## monoclinic hafnium oxide [P21/c], fluorine on the oxygen site paired with zirconium on the hafnium site, charge state +1, at the O site coordinated by 3 Hf at 2.04–2.14 Å
r2SCAN results
remark: such values missed their lab check
oxygen 1s initial-state core-level shift (CLS) in binding energy with respect to the pristine crystal, for the one atom with the lower value among 2 inequivalent types 2.0 Å from the center of the defect: 0.31 eV
O 1s BE shift vs. defect-free bulk in the initial-state approximation (single atom 2.0 Å from the defect centre, higher-valued of 2 environments at this distance): 0.39 eV
ΔE_B(O 1s) w.r.t. perfect bulk (initial-state approx., 1 atom, 2.2 Å from defect center): 0.27 eV
ΔE_B(O 1s) w.r.t. perfect bulk (initial-state approx., 1 atom, 2.4 Å from defect center): 0.24 eV
initial-state E_B(defective) − E_B(pristine) for O 1s, averaged over 2 atoms 3.1 Å from the defect center: 0.26 eV
oxygen 1s initial-state core-level shift (CLS) in binding energy with respect to the pristine crystal, for the one atom with the lower value among 2 inequivalent types 3.2 Å from the center of the defect: 0.21 eV

## monoclinic zirconia, calcium on the zirconium site paired with germanium on the zirconium site, charge state -2
r2SCAN results
remark: such values missed their lab check
ΔE_B(O 1s) w.r.t. perfect bulk (initial-state approx., 1 atom, 0.9 Å from defect center): -0.65 eV
ΔE_B(O 1s) w.r.t. perfect bulk (initial-state approx., 1 atom, 2.2 Å from defect center): -0.09 eV
ΔE_B(O 1s) w.r.t. perfect bulk (initial-state approx., 1 atom, 2.4 Å from defect center): -0.08 eV
ΔE_B(O 1s) w.r.t. perfect bulk (initial-state approx., 1 atom, 2.5 Å from defect center): -0.68 eV
initial-state ΔBE(O 1s) w.r.t. perfect crystal (one atom at r = 3.1 Å from defect center, 3rd highest value of 3 site types at this r): -0.88 eV
initial-state O 1s core-level binding energy shift relative to the pristine crystal for an atom 3.1 Å from the defect center (2nd highest value among 3 inequivalent site types at that distance): -0.54 eV